Calculations on the aqueous oxidation of the Si-Si bond of SiF-Si at a corner of a ten-atom cage cut from silicon and capped with H, as on a (111) face (a cluster model of silicon) by H2SO5 (3 more explicit waters, c(etchant) = 1 mol/L, etchant preassembled, oxidation in one step) with r²SCAN-D4/SMD//B3LYP-D4 (remark: this method missed its lab check; the change with temperature is unreliable) yield a log10 of the Eyring rate per bond in s⁻¹ (80 °C, 1 mol/L of preassociated etchant) of 0.1 and a log10 of the Eyring rate per bond in s⁻¹ (130 °C, 1 mol/L of preassociated etchant) of 0.4.

Calculations on the oxidation of the Si–H bond in the silicon cluster model SiH(SiH3)(OH)–H by aqueous H2O2 (stepwise oxidative pathway, 1 M etchant, 3 added explicit waters) with PBE0-D3(BJ)/SMD//B3LYP-D4 (remark: this method missed its lab check; the change with temperature is unreliable) yield a log10 of the Eyring rate per bond in s⁻¹ (80 °C, 1 mol/L of etchant) of -3.8.

With PBE0-D3(BJ)/SMD//B3LYP-D4, we obtain for the aqueous Si(GeH3)(OH)2-GeH3 + HF2⁻ reaction (Si–Ge cleavage, SiGe cluster model) (explicit solvation by 6 further H2O, 1 mol dm⁻³ etchant, by an associative mechanism) (remark: this method missed its lab check; the change with temperature is unreliable; ωB97M-V's barriers for Ge and SiGe are far above those from measured etch rates) a log10 of the Eyring rate per bond in s⁻¹ (80 °C, 1 mol/L of etchant) of 3.9.

With DLPNO-CCSD(T)/CBS//B3LYP-D4 plus ωB97M-V/SMD solvation, we obtain for the aqueous SiH2F-GeH3 + OH⁻ reaction (Si–Ge cleavage, SiGe cluster model) (explicit solvation by 3 further H2O, 1 mol dm⁻³ etchant, by an associative mechanism) (remark: this method missed its lab check; the change with temperature is unreliable; rough, as its top isn't a saddle; ωB97M-V's barriers for Ge and SiGe are far above those from measured etch rates) a log10 of the Eyring rate per bond in s⁻¹ (80 °C, 1 mol/L of etchant) of 6.7.

With LC-ωPBE-D3(BJ)/SMD//B3LYP-D4, we obtain for aqueous acid attack by H3O⁺ on cluster-modeled SiCN (SiF3-NHSi(CH3)3) with hydrolytic Si-N bond rupture (explicit solvation by 3 further H2O, 1 mol dm⁻³ etchant, by an associative mechanism) (remark: this method missed its lab check; the change with temperature is unreliable; probably too high, as the hydronium must stay beside the bond; ωB97M-V's Si-N barriers are far below those from measured etch rates) a log10 of the Eyring rate per bond in s⁻¹ (80 °C, 1 mol/L of etchant) of 3.2 and a log10 of the Eyring rate per bond in s⁻¹ (160 °C, 1 mol/L of etchant) of 3.1.

With LC-ωPBE-D3(BJ)/SMD//B3LYP-D4, we obtain for the cleavage of the Si-N bond of SiF3-N(SiH3)2, a silicon nitride model cluster, by H₂O with acetic acid assistance in water (explicit solvation by 3 further H2O, 1 mol dm⁻³ etchant, by an associative mechanism) (remark: this method missed its lab check; the change with temperature is unreliable; ωB97M-V's Si-N barriers are far below those from measured etch rates) a log10 of the Eyring rate per bond in s⁻¹ (80 °C, 1 mol/L of etchant) of 5.4.

Calculations on hydrolysis of the Si–O bond in the SiO2 cluster model Si(OH)F2-OSiH3 by H2O in aqueous solution (microsolvated by 4 additional waters, in pure water, associative channel) with PBE0-D3(BJ)/SMD//B3LYP-D4 (remark: this method missed its lab check; the change with temperature is unreliable) yield a log10 of the Eyring rate per bond in s⁻¹ (80 °C, in pure water) of 4.9 and a log10 of the Eyring rate per bond in s⁻¹ (160 °C, in pure water) of 4.5.

With PBE0-D3(BJ)/SMD//B3LYP-D4, we obtain for the aqueous cleavage of the Si-N bond of Si(NH2)F2-N(SiH3)2 (a cluster model of silicon nitride) by H3PO4 with H3O⁺ (3 further explicit waters, etchant at 1 mol/L, its parts already together, associative path) (remark: this method missed its lab check; the change with temperature is unreliable; probably overstates the barrier, as another protonated group would leave first; ωB97M-V's Si-N barriers are far below those from measured etch rates) a log10 of the Eyring rate per bond in s⁻¹ (80 °C, 1 mol/L of preassociated etchant) of 8.5 and a log10 of the Eyring rate per bond in s⁻¹ (160 °C, 1 mol/L of preassociated etchant) of 8.5.

Calculations on the aqueous cleavage of the Si-N bond of Si(OH)3-N(SiH3)2 (a cluster model of silicon nitride) by acetic acid (explicit solvation by 3 further H2O, 1 mol dm⁻³ etchant, by an associative mechanism) with ωB97M-V/C-PCM//B3LYP-D4 (remark: this method missed its lab check; the change with temperature is unreliable; ωB97M-V's Si-N barriers are far below those from measured etch rates) yield a log10 of the Eyring rate per bond in s⁻¹ (80 °C, 1 mol/L of etchant) of -1.1.

Calculations on the aqueous cleavage of the B-N bond of B(NH2)2-NHB(NH2)2 (a cluster model of boron nitride) by HF with H3O⁺ (3 further explicit waters, etchant at 1 mol/L, its parts already together, associative path) with ωB97M-V/C-PCM//B3LYP-D4 (remark: this method missed its lab check; the change with temperature is unreliable; probably overstates the barrier, as another protonated group would leave first) yield a log10 of the Eyring rate per bond in s⁻¹ (80 °C, 1 mol/L of preassociated etchant) of 1.5.

With PBE0-D3(BJ)/SMD//B3LYP-D4, we obtain for the cleavage of the In–P bond by H2SO4 in water for the In(OH)2(H2O)-PH2 cluster model of InP (3 additional explicit water molecules, 1 M preassociated etchant, incoming ligand binds to the metal first) (remark: this method missed its lab check; the change with temperature is unreliable; the metal has fewer neighbors than in many solids, so may react far more easily than its film; the metal may hold too few waters; ωB97M-V's barriers on metals are below measured ones) a log10 of the Eyring rate per bond in s⁻¹ (80 °C, 1 mol/L of preassociated etchant) of 1.9.

With PBE0-D3(BJ)/SMD//B3LYP-D4, we obtain for H3O⁺-promoted acid hydrolysis of the Si-F bond of the halogen-etched Si model cluster Si(SiH3)3-F in water (explicit solvation by 4 further H2O, 1 mol dm⁻³ etchant, by an associative mechanism) (remark: this method missed its lab check; the change with temperature is unreliable; rough, as its top isn't a saddle; probably too high, as the hydronium must stay beside the bond) a log10 of the Eyring rate per bond in s⁻¹ (80 °C, 1 mol/L of etchant) of 0.2 and a log10 of the Eyring rate per bond in s⁻¹ (160 °C, 1 mol/L of etchant) of 1.2.

With LC-ωPBE-D3(BJ)/SMD//B3LYP-D4, we obtain for aqueous acid attack by H3O⁺ on cluster-modeled SnO2 (Sn(OH)3-OSn(OH)3) with hydrolytic Sn-O bond rupture (4 more waters included explicitly, 1 mol dm⁻³ etchant, proceeds by hydrolysis) (remark: this method missed its lab check; the change with temperature is unreliable; the metal has fewer neighbors than in many solids, so may react far more easily than its film; the metal may hold too few waters; ωB97M-V's barriers on metals are below measured ones; forms with a further bridge, which can be much lower, were left out) a log10 of the Eyring rate per bond in s⁻¹ (80 °C, 1 mol/L of etchant) of 5.8.

With r²SCAN-D4/SMD//B3LYP-D4, we obtain for the cleavage of the Si–O bond by HF in water for the Si(GeH3)3-OH cluster model of SiGe (explicit solvation by 3 further H2O, 1 mol dm⁻³ etchant, by an associative mechanism) (remark: this method missed its lab check; the change with temperature is unreliable) a log10 of the Eyring rate per bond in s⁻¹ (80 °C, 1 mol/L of etchant) of 3.1.

Calculations on NH2O⁻ attack on GeH3-H in water leading to Ge–H cleavage (extra explicit H2O: 3, etchant: 1 mol/L, pathway: direct, no adduct) with DLPNO-CCSD(T)/CBS//B3LYP-D4 plus ωB97M-V/SMD solvation (remark: this method missed its lab check; the change with temperature is unreliable; a lower path may exist; ωB97M-V's barriers for Ge and SiGe are far above those from measured etch rates) yield a log10 of the Eyring rate per bond in s⁻¹ (80 °C, 1 mol/L of etchant) of -7.0.

With r²SCAN-D4/SMD//B3LYP-D4, we obtain for the aqueous cleavage of the Si-Si bond of SiF3-Si(OH)3 (a cluster model of silicon) by HF2⁻ (3 further explicit waters, etchant at 1 mol/L, associative path) (remark: this method missed its lab check; the change with temperature is unreliable) a log10 of the Eyring rate per bond in s⁻¹ (80 °C, 1 mol/L of etchant) of 2.0.

With ωB97M-V/C-PCM//B3LYP-D4, we obtain for B–O bond breaking by H2PO4⁻(aq) in the BF2-OSi(OH)3 cluster model of borosilicate glass (explicit solvation by 3 further H2O, 1 mol dm⁻³ etchant, by an associative mechanism) (remark: this method missed its lab check; the change with temperature is unreliable; rough, as its top isn't a saddle) a log10 of the Eyring rate per bond in s⁻¹ (80 °C, 1 mol/L of etchant) of 1.8 and a log10 of the Eyring rate per bond in s⁻¹ (160 °C, 1 mol/L of etchant) of 4.0.

Calculations on the breaking of the Ge-O bond of GeH3-OH by acid hydrolysis with H3O⁺ as the aqueous etchant (explicit solvation by 3 further H2O, 1 mol dm⁻³ etchant, by an associative mechanism) with PBE0-D3(BJ)/SMD//B3LYP-D4 (remark: this method missed its lab check; the change with temperature is unreliable) yield a log10 of the Eyring rate per bond in s⁻¹ (80 °C, 1 mol/L of etchant) of 6.8 and a log10 of the Eyring rate per bond in s⁻¹ (160 °C, 1 mol/L of etchant) of 6.5.

Calculations on H3PO4 attack on the Hf-O bond of the cluster Hf(OH)3-OTi(OH)3 representing doped or mixed HfO2, aqueous phase (3 additional explicit waters, etchant concentration 1 mol/L, via initial coordination of the entering group to the metal) with PBE0-D3(BJ)/SMD//B3LYP-D4 (remark: this method missed its lab check; the metal has fewer neighbors than in many solids, so may react far more easily than its film; the metal may hold too few waters; ωB97M-V's barriers on metals are below measured ones; forms with a further bridge, which can be much lower, were left out) yield a log10 of the Eyring rate per bond in s⁻¹ (25 °C, 1 mol/L of etchant) of -0.4.

Calculations on the aqueous oxidation of the Ge-Ge bond of GeH2(OH)-GeH3 (a cluster model of germanium) by peracetic acid with HF (3 further explicit waters, etchant at 1 mol/L, its parts already together, multistep oxidation) with ωB97M-V/C-PCM//B3LYP-D4 (remark: this method missed its lab check; the change with temperature is unreliable; probably too high, as this functional overestimates saddles with a long O-O bond; ωB97M-V's barriers for Ge and SiGe are far above those from measured etch rates) yield a log10 of the Eyring rate per bond in s⁻¹ (80 °C, 1 mol/L of preassociated etchant) of -4.7.

With PBE0-D3(BJ)/SMD//B3LYP-D4, we obtain for H3O⁺-assisted scission of the Hf–O bond of Hf(OH)3–OZr(OH)3, a cluster model of doped or mixed HfO2, by HF in aqueous solution (3 additional explicit water molecules, 1 M preassociated etchant, incoming ligand binds to the metal first) (remark: this method missed its lab check; the change with temperature is unreliable; the metal has fewer neighbors than in many solids, so may react far more easily than its film; the metal may hold too few waters; ωB97M-V's barriers on metals are below measured ones; forms with a further bridge, which can be much lower, were left out) a log10 of the Eyring rate per bond in s⁻¹ (80 °C, 1 mol/L of preassociated etchant) of 3.8.

With PBE0-D3(BJ)/SMD//B3LYP-D4, we obtain for the aqueous oxidation of the Si-Si bond of Si(SiH3)2F-SiH3 (a cluster model of silicon) by H2O2 with NH3 (3 further explicit waters, etchant at 1 mol/L, its parts already together, multistep oxidation) (remark: this method missed its lab check; the change with temperature is unreliable) a log10 of the Eyring rate per bond in s⁻¹ (80 °C, 1 mol/L of preassociated etchant) of 7.1.

With r²SCAN-D4/SMD//B3LYP-D4, we obtain for the aqueous oxidation of the Si-C bond in SiF3-CH2SiH3, a cluster model of SiC or SiCO, by the HO2⁻ anion (stepwise oxidative pathway, 1 M etchant, 3 added explicit waters) (remark: this method missed its lab check; the change with temperature is unreliable) a log10 of the Eyring rate per bond in s⁻¹ (80 °C, 1 mol/L of etchant) of -0.1.

With LC-ωPBE-D3(BJ)/SMD//B3LYP-D4, we obtain for Si–N bond cleavage in the silicon nitride cluster model Si(NH2)(OH)2-N(SiH3)2 by F⁻ with NH4⁺ in aqueous solution (microsolvated by 3 additional H2O, c(preassociated etchant) = 1 mol/L, associative path) (remark: this method missed its lab check; the change with temperature is unreliable; ωB97M-V's Si-N barriers are far below those from measured etch rates) a log10 of the Eyring rate per bond in s⁻¹ (80 °C, 1 mol/L of preassociated etchant) of 3.9.

Calculations on the aqueous cleavage of the Si-O bond of Si(OSiH3)(OH)F-OSiH3 (a cluster model of SiO2) by HO2⁻ (keeping its O-O bond) (3 further explicit waters, etchant at 1 mol/L, associative path) with r²SCAN-D4/SMD//B3LYP-D4 (remark: this method missed its lab check; the change with temperature is unreliable) yield a log10 of the Eyring rate per bond in s⁻¹ (80 °C, 1 mol/L of etchant) of 3.6.

Calculations on the aqueous cleavage of the Ga-O bond of Ga(OH)2(H2O)-OGa(OH)2(H2O) (a cluster model of Ga2O3) by HO2⁻ (keeping its O-O bond) (3 further explicit waters, etchant at 1 mol/L, a path on which the metal first binds the new group) with LC-ωPBE-D3(BJ)/SMD//B3LYP-D4 (remark: this method missed its lab check; the change with temperature is unreliable; the metal has fewer neighbors than in many solids, so may react far more easily than its film; the metal may hold too few waters; ωB97M-V's barriers on metals are below measured ones; forms with a further bridge, which can be much lower, were left out) yield a log10 of the Eyring rate per bond in s⁻¹ (80 °C, 1 mol/L of etchant) of 6.7.

With DLPNO-CCSD(T)/CBS//B3LYP-D4 plus ωB97M-V/SMD solvation, we obtain for the aqueous cleavage of the Ge-Si bond of Ge(SiH3)(OH)2-SiH3 (a cluster model of SiGe) by HF (no further explicit waters, etchant at 1 mol/L, direct path with no adduct) (remark: this method missed its lab check; the change with temperature is unreliable; ωB97M-V's barriers for Ge and SiGe are far above those from measured etch rates) a log10 of the Eyring rate per bond in s⁻¹ (80 °C, 1 mol/L of etchant) of -16.3.

With ωB97M-V/C-PCM//B3LYP-D4, we obtain for the aqueous cleavage of the Si-O bond of Si(OH)F2-OSiH3 (a cluster model of SiO2) by H3PO4 (no further explicit waters, etchant at 1 mol/L, associative path) (remark: this method missed its lab check; the change with temperature is unreliable) a log10 of the Eyring rate per bond in s⁻¹ (80 °C, 1 mol/L of etchant) of 3.5 and a log10 of the Eyring rate per bond in s⁻¹ (160 °C, 1 mol/L of etchant) of 3.6.

With ωB97M-V/SMD//B3LYP-D4, we obtain for the aqueous cleavage of the Zn-O bond of Zn(OH)(H2O)2-OIn(OH)2(H2O) (a cluster model of an oxide of In, Ga, Zn or Sn, such as IGZO or ITO) by water (hydrolytic cleavage in neat water with 3 additional explicit waters) (remark: this method missed its lab check; the change with temperature is unreliable; the metal has fewer neighbors than in many solids, so may react far more easily than its film; the metal may hold too few waters; ωB97M-V's barriers on metals are below measured ones; forms with a further bridge, which can be much lower, were left out) a log10 of the Eyring rate per bond in s⁻¹ (80 °C, in pure water) of 7.1, a Gibbs energy barrier at 160 °C (largest rise from the reactants or any minimum reached first) of 43.3 kJ/mol and a log10 of the Eyring rate per bond in s⁻¹ (160 °C, in pure water) of 7.7.

Calculations on the aqueous cleavage of the Ge-O bond of Ge(GeH3)3-OH (a cluster model of germanium) by OH⁻ (3 further explicit waters, etchant at 1 mol/L, associative path) with PBE0-D3(BJ)/SMD//B3LYP-D4 (remark: this method missed its lab check; the change with temperature is unreliable; rough, as its top isn't a saddle) yield a log10 of the Eyring rate per bond in s⁻¹ (80 °C, 1 mol/L of etchant) of 5.4.

Calculations on the aqueous cleavage of the Si-N bond of Si(OSi(OH)3)(OH)2-NHSiH3 (a cluster model of nitride with silica on it) by water (helped by NH3) (explicit solvation by 3 further H2O, 1 mol dm⁻³ etchant, by an associative mechanism) with ωB97M-V/C-PCM//B3LYP-D4 (remark: this method missed its lab check; the change with temperature is unreliable; ωB97M-V's Si-N barriers are far below those from measured etch rates) yield a log10 of the Eyring rate per bond in s⁻¹ (80 °C, 1 mol/L of etchant) of 1.9.

Calculations on wet-etch cleavage of the Si–P bond of SiF3–PH2 (Si:P cluster model) by OH⁻(aq) (explicit solvation by 3 further H2O, 1 mol dm⁻³ etchant, by an associative mechanism) with LC-ωPBE-D3(BJ)/SMD//B3LYP-D4 (remark: this method missed its lab check; the change with temperature is unreliable) yield a log10 of the Eyring rate per bond in s⁻¹ (80 °C, 1 mol/L of etchant) of 2.7.